Calculated properties

CuBi (Pmma) (r2SCAN structure, axes b < a < c) was studied in hybrid DFT (HSE06) (remark: without dispersion, so weakly bound layers or chains may lie too far apart), where its G/A (ballistic) across (111) equals 0.441 ×10¹⁵ S/m².

Within HSE06 on r2SCAN geometries, an In atom (neighbours O at 2.09, 2.11, 2.16, 2.17 and 2.24 Å; nearest metal In at 3.06 Å; 2.25 Å from the defect) at an O vacancy (charge +1; the missing O was bonded to 4 In; nearest metals In at 2.0 Å, In at 2.3 Å, In at 2.4 Å, In at 2.8 Å and In at 4.0 Å) in amorphous In2O3 (remark: not checked against measurements; a learned potential made the glass; it may ionize in a larger cell; this method's Ga and In couplings were 30 to 70% too small in two measured radicals; the isotropic part lacks core polarization; this form is never the stable one in HSE06) is found to have an isotropic hyperfine constant A_iso of ¹¹⁵In of 313 MHz, an A_min(¹¹⁵In) (hyperfine principal value of smallest magnitude) of 286 MHz, a principal hyperfine parameter Aii of ¹¹⁵In (second largest in magnitude) of 290 MHz and a ¹¹⁵In HFCC (largest-magnitude principal component) of 364 MHz.

Within RPBE//rev-vdW-DF2, the reaction SiF2CH3* → SiFCH3* + F* on Si-terminated CoSi2(111) (remark: not checked against measurements) is found to have a ΔE_rxn (species adsorbed separately) of 0.30 eV.

Na interstitial migration in monoclinic ZrO2 (P21/c) (path: the lowest for long-range travel within one plane, charge +1) was studied in DFT (r2SCAN) (remark: not checked against measurements), where its Em equals 2.47 eV.

the chromium–hafnium neutral-atom pair in isolation (lowest electronic state found, relative to the separate atoms) was studied in scalar-relativistic r2SCAN (remark: not checked against measurements; lacks spin-orbit coupling, which matters here), where its interaction energy at a separation of 1.6 Å equals 3.353 eV, its interaction energy at a separation of 1.8 Å equals 0.073 eV and its interaction energy at a separation of 2 Å equals -0.748 eV.

Within scalar-relativistic MP2, an isolated pair of neutral Co and Rb atoms (lowest electronic state found, spin-unrestricted) (remark: unlike r2SCAN's) is found to have a number of unpaired electrons (nα − nβ) at r = 0.5 Å of 0.00 and a number of unpaired electrons (nα − nβ) at r = 1.8 Å of 0.00.

The substitutional Mo-P pair (both on Cu sites) in Cu (Fm-3m) (108-site supercell, 3.58 Å apart, on lattice sites 3.57 Å apart, sharing 4 host neighbours) was studied in DFT (r2SCAN), where its minimum P-Cu distance equals 2.52 Å and its distance of the phosphorus atom from its nominal lattice position equals 0.02 Å.

Within DFT (r2SCAN), NiAl (Pm-3m) (in biaxial tension in (100), equal strains in the plane, free along its normal) is found to have a change in volume when biaxially strained by 0.8% of 0.6 %, a change in volume when biaxially strained by 2% of 1.7 %, a change in volume when biaxially strained by 4% of 3.6 % and a change in volume when biaxially strained by 6% of 5.9 %.

AlH(CH3)Cl* dissociation to AlH(CH3)* + Cl* on the CoAl(110) surface exposing both Al and Co was studied in harmonic transition-state theory on optB88-vdW//rev-vdW-DF2 (remark: the same calculation in rev-vdW-DF2 missed its lab check on barriers), where its log10 kf(200 °C) in s⁻¹ equals 11.6, its log10 kf(300 °C) in s⁻¹ equals 11.8, its log10 kf(400 °C) in s⁻¹ equals 11.9, its 300 °C reverse rate constant per site at unit coverages, log10(k/s⁻¹) equals 9.6 and its log₁₀ of the surface reaction probability per collision from the gas phase at 300 °C equals 0.0.

CH3C(O)OOH + SiH3F → CH3COOH + SiH2F(OH) (in water) (undissociated molecules at 1 mol/L in pure water, no explicit solvent) was studied in ωB97M-V/SMD//B3LYP-D4 (remark: checked against only a few measurements), where its reaction free energy at 25 °C equals -446.5 kJ mol⁻¹ and its electronic reaction energy equals -455.3 kJ mol⁻¹.

Within ωB97M-V//ωB97X-D3(BJ), gaseous MoCp(NH2)2 (name: diamido(cyclopentadienyl)molybdenum) (remark: a ground state's spin is unsure) is found to have a N 2p character of the orbital vacated on vertical ionization of 48 %, a Mo 4d character of the orbital vacated on vertical ionization of 46 %, a C 2p character of the orbital vacated on vertical ionization of 4 % and a root-mean-square (RMS) radius of the orbital from which the electron is removed in vertical ionization of 1.7 Å.

An inhibitor layer of trimethoxy(phenyl)silane (bound by SiPh(OMe)3 + H* → SiC8H11O2* + CH4O) on NH2/NH-terminated amorphous Si3N4 (4.3 NH2/nm², 4.3 NH/nm²) (1.16 nm² cell, 0.9 molecules per nm²) was studied in r2SCAN+rVV10 (remark: one patch of a glass that a learned potential made; the slab has a lower form; this layer may not form), where its van der Waals footprint of the molecules as a fraction of the surface area equals 0.41, its largest gap diameter equals 6.3 Å and its mean molecular height above the surface, measured to the topmost atom equals 5.1 Å.